According to r2SCAN+rVV10, a (001)-oriented B₅AsP₄ surface [I4̄m2] (remark: may be polar) has a surface energy γ of 2.13 J/m2.
According to r2SCAN meta-GGA, PbCdTeO₆ [P3̄1c] has a shear modulus of elasticity of 64 GPa and a Young modulus of 166 GPa.
At the r2SCAN meta-GGA level, MnTi₂O₆ [P2₁/c] shows a magnetic moment of 0.00 μB/atom.
According to RPA on RPBE's orbitals, for r2SCAN's lowest face, LiMgCuAl [Cm] has a γ_RPA of 0.81 J/m2.
At the r2SCAN+rVV10 level, SiB₃₁P₃₂ [R3m] shows a calculated Eg of 0.00 eV.
According to r2SCAN+rVV10, La₂IrSi₃ [P6/mmm] has a mean atomic volume of 21.5 Å³ per atom.
According to r2SCAN+rVV10, GeTe₃ [Pmm2] has a volumetric mass density of 6.29 g/cc, an energy above the lowest-energy combination of other phases of 93 meV atom⁻¹, an energy of cohesion of 2.83 eV atom⁻¹ and a DOS(EF) of 0.35 per eV per atom.
At the r2SCAN meta-GGA level, Be₂GeO₄ [P1̄] shows a magnetic moment of 0.00 μB/atom.